Calculated properties

PET-OMat-S (machine-learned potential) run on Ta3TiSi4 (Pm-3m) finished: bulk modulus = 141 GPa
DFT (PBEsol) run on BaCaTi2O6 (P4/mmm), +2% uniaxial strain along [001], other dimensions held finished: mean distance to the nearest neighbour = 2.127 Å, shortest distance from Ti to its first shell of neighbours = 1.960 Å, longest distance from Ti to its first shell of neighbours = 1.990 Å
revPBE run on Hf2N2S (P63/mmc), -4.5% biaxial strain in the (0001) plane finished: volume = 13.8 Å³/atom
r2SCAN+rVV10 run on Sr2HfTaO6 (P4/mmm) finished: density of states within about 0.2 eV of the Fermi level = 0.233 states/eV per atom
PET-MAD-S 1.6 (machine-learned potential) run on In2PSb (P4/mmm) finished: lowest optical phonon at the zone centre (negative if imaginary) = -59.79 cm⁻¹
DFT (PBEsol) run on Sb2SiO5 (Cmc21) finished: theoretical band gap = 2.64 eV
optB86b-vdW run on Al2NP (R3m), under biaxial strain of +0.75% in the (0001) plane finished: volume = 15.3 Å³/atom
DFT (PBEsol) run on Ti3VSi8 (C222), +2% equibiaxial strain in (001), other strain components zero finished: mean distance to the nearest neighbour = 2.531 Å, shortest distance from Ti to its first shell of neighbours = 2.552 Å, longest distance from Ti to its first shell of neighbours = 2.806 Å
PBE0 run on K2MgCrF6 (I4/mmm) finished: net magnetic moment = 0.40 μB/atom
r2SCAN meta-GGA run on Ga3V3N8 (P-6) finished: volume = 12.9 Å³/atom
MACE-MPA-0 (machine-learned potential) run on CoZnTe2 (P3m1), under biaxial strain of -0.75% in the (11-20) plane finished: energy relative to the unstrained cell = 0.608 meV/atom, mean in-plane stress, positive in tension = -0.489 GPa
MACE-MPA-0 (machine-learned potential) run on Cu4In3ScO8 (P2/m) finished: bulk modulus = 112 GPa
rev-vdW-DF2 run on Pb3SnO4 (Pm), +2% equibiaxial strain in (001), other strain components zero finished: theoretical smallest direct gap = 1.682 eV
MS2 run on Ni3Si (Pm-3m) finished: mean Fermi velocity = 1.795 10⁵ m/s
DFT (PBEsol) run on Ge3S2Se4, 2D sheet (remark: doubtful: the gap is so narrow that the bands may be crossed or inverted) finished: theoretical band gap = 0.03 eV
PW91 run on Ti4Ir7Ge6 (Im-3m), on the lattice of Ti4Co7Ge6 finished: density of states within about 0.4 eV of the Fermi level = 0.458 states/eV per atom